DFT results

With transition-state theory with Eckart tunneling on CCSD(T)//ωB97X-D3(BJ), we obtain for the reaction CrO2Cl2(g) + Si2H6(g) → CrO2(SiH3)Cl(g) + SiH3Cl(g) (remark: not checked against measurements; its basis overbinds saddles with such heavy atoms, so the barrier is probably too low) a log10(k∞/cm³ molecule⁻¹ s⁻¹) at 100 °C of -33.6, a log10(k∞/cm³ molecule⁻¹ s⁻¹) at 200 °C of -29.6, a log10(k∞/cm³ molecule⁻¹ s⁻¹) at 300 °C of -27.0 and a log10(k∞/cm³ molecule⁻¹ s⁻¹) at 400 °C of -25.1.